PBE+U predicts that the (001) surface of MnWO4 (P2/c) (7.5 Å film) has a CBM depth below vacuum of 4.3 eV. PBE+D3(BJ) predicts that a sheet of α-TiNBr (Pmmn) (1 layer) has a CBM depth below vacuum of 5.6 eV. DFT (PBEsol) predicts that the (11-20) surface of LiBC (P63/mmc) (6.9 Å film) has a CBM depth below vacuum of 3.4 eV. optB88-vdW predicts that the GaBP₂(112̄0) surface (#160) (slab thickness = 5.2 Å) has a CBM depth below vacuum of 3.9 eV. r²SCAN+D3(BJ) gives a free-standing 2D crystal of CdZnCl₄ (#12) (2 monolayers) a CBM depth below vacuum of 3.7 eV. DFT (PBEsol) predicts that a free-standing 2D crystal of ScFeCl₆ has a CBM depth below vacuum of 6.6 eV. HSE06@PBE predicts that the Al₂AsP(112̄0) surface (#156) (slab thickness = 3.9 Å) has a CBM depth below vacuum of 3.4 eV. TPSS predicts that the Cd₃S₂Se(010) surface (#44) (slab thickness = 6.3 Å) has a CBM depth below vacuum of 3.9 eV. DFT (PBE) predicts that the (11-20) surface of PbSnO2 (R3m) (3.8 Å film) has a CBM depth below vacuum of 2.4 eV. RPBE gives the aluminum nitride(101̄0) surface (slab thickness = 8.1 Å) a CBM depth below vacuum of 2.9 eV. In the lab, AlN (wurtzite, P63mc) shows an electron affinity of 1.9 eV (298 K). PBE+D3(BJ) gives a free-standing 2D crystal of CaCdI₄ (#10) (3 monolayers) a CBM depth below vacuum of 4.1 eV. DFT (PBE) predicts that a free-standing 2D crystal of Ni₂Cl₃Br (#12) (layer number N = 1) has a CBM depth below vacuum of 5.3 eV. DFT (PBEsol) gives the (100) surface of AlGaN2 (Pca21) (11.0 Å film) a CBM depth below vacuum of 3.7 eV. HSE06 hybrid DFT predicts that a sheet of rhombohedral CrCl3 (R-3) (2 layers) has a CBM depth below vacuum of 4.6 eV. r2SCAN meta-GGA gives the zinc-blende SiGe(110) surface (4.0 Å film with H-terminated surfaces) a CBM depth below vacuum of 2.8 eV. rev-vdW-DF2 predicts that a free-standing 2D crystal of GeBiSbTe₄ (#160) (layer number N = 1) (remark: doubtful) has a CBM depth below vacuum of 5.0 eV.